First-principles data

GaZnPdSr (space group R3m, No. 160), point defect Hf_Sr, 1 out of 8; DFT-HSE06; average DOS within approximately ±0.4 eV of the Fermi level: 0.359 states/eV per atom
Ag3GeS4 (space group I-42m, No. 121), point defect He_i (q = 0), 32-atom supercell; DFT-HSE06; average DOS within approximately ±0.4 eV of the Fermi level: 0.480 states/eV per atom
Mo3S2Se4, sheet; DFT-r2SCAN; calculated width of the largest electronic gap close to E_F: 1.600 eV; calculated ε(lowest unoccupied) − ε(highest occupied): 1.600 eV
CrRh3 (space group Pm-3m), As substituting for Rh, 1 in 24; GAM (remark: doubtful: a reported test of magnetic order or of stability may not show what is said of it); M_tot per cell: 11.94 μ_B
CrW2V5(100) surface (space group I4/mmm, No. 139), 10.6 Å slab; MACE-MPA-0 (machine-learned potential); surface energy γ: 2.7 J m⁻²
TiAl3-type InPd3, point defect Re_In, 1 out of 8; DFT (LDA); average DOS within approximately ±0.4 eV of the Fermi level: 0.607 states/eV per atom
CV2 (space group P-3m1, No. 164), point defect Ge_C, 1 out of 9; optPBE-vdW (remark: doubtful: it includes the strain energy of another functional's geometry); substitutional energy: 4.5 eV
Al5Cu4Ni(110) surface (space group P4/mmm, No. 123), 8.3 Å slab; DFT-PBEsol; average DOS within approximately ±0.2 eV of the Fermi level: 0.289 states/eV per atom
PdIr2Y3 (space group Cmmm, No. 65), point defect Pd_Ir (q = 0), 24-atom supercell; r2SCAN+SOC; average DOS within approximately ±0.4 eV of the Fermi level: 0.448 states/eV per atom
IrCo (space group P-6m2); PBEsol+DMFT; max. long-lived d moment (PM state): 0.747 μ_B; maximum instantaneous local moment of a d shell: 1.645 μ_B; quasiparticle mass enhancement 1/Z: 1.932
InRh2Y2(010) surface (space group Immm, No. 71), 5.8 Å slab; DFT-HSE06 (remark: doubtful: it includes the strain energy of another functional's geometry); surface energy γ: 1.4 J m⁻²
L12 Co3V, point defect Nb_Co, 1 out of 24; DFT-PBEsol; substitutional energy: 1.2 eV